First-principles data

low-density a-InGaZnO4 model with ρ = 5.24 g·cm⁻³, In atom (bonded to 4 O and 1 H; to 6 O without the defect; 2.21 Å from the defect) at an O vacancy holding two H (charge +2; as one H on metal and a hydroxyl; the missing O was bonded to 2 In and 2 Zn; nearest metals Zn at 1.9 Å, Zn at 2.0 Å, In at 2.3 Å, In at 2.7 Å and Ga at 3.5 Å) / LAK on r²SCAN geometries (remark: such values missed their lab check, which had only other elements; a learned potential made the glass) / nuclear quadrupole interaction constant C_Q(¹¹⁵In): 166 MHz